Calculated properties

| formula | system | functional | remark | result |
|---|---|---|---|---|
| H-passivated Si(001)-(2×1) with rebonded SB step edges | reaction GeH4(g) + H* → GeH3* + H2(g) (exchange with a surface group; the molecule's Ge atom gives one of its own H atoms to the leaving group, and takes the surface's) at a surface Si atom that is rebonded to a step, 4.73 nm² surface cell | r2SCAN+rVV10 | not checked against measurements | adsorption energy before reaction (negative if bound) -0.21 eV; energy change on going from the separated reactants to the separated products -0.29 eV; energy of the adsorbed products relative to the separated reactants, before desorption -0.29 eV; energy needed to release the adsorbed product into the gas phase 0.00 eV |
| low-cristobalite SiO2(101) with 4.9 F per nm² | ligand transfer F* + SiCl3(CH3) → Cl* + SiFCl2(CH3), which hands Cl to a top Si atom (originally bonded to 3 O and 1 F), 1.63 nm² surface cell | HSE06-D3(BJ)//r2SCAN+rVV10 | not checked against measurements | adsorption energy before reaction (negative if bound) -0.44 eV; energy change of reaction, separated reactants to products after desorption 0.00 eV; ΔE from separated reactants to adsorbed products, prior to desorption -0.33 eV; energy of the desorbed gaseous product relative to its adsorbed state 0.33 eV |